Computed values

Task: estimate the transition-state theory on optB88-vdW//r2SCAN+rVV10 result for the reaction O-H* + MoCl5 → O-MoCl4* + HCl at a full inhibitor layer of aniline (bound by aniline + OH* → C6H6N* + H2O; 4.2 per nm²), less one molecule per cell, on Cu2O(100) with a bridging OH density of 5.6 nm⁻², as a model of the native oxide on Cu (1.43 nm² cell, gas at 10 Pa) (remark: not checked against measurements; an unconfirmed saddle; the adsorbed precursor is ionized, so this holds only at about one per cell; with estimated vibrations).
Answer: Arrhenius parameter E_a for the rate constant from the adsorbed state at 400 °C 1.17 eV and log10 of the first-order rate constant for reaction of the adsorbed species, in s⁻¹, at 400 °C 2.9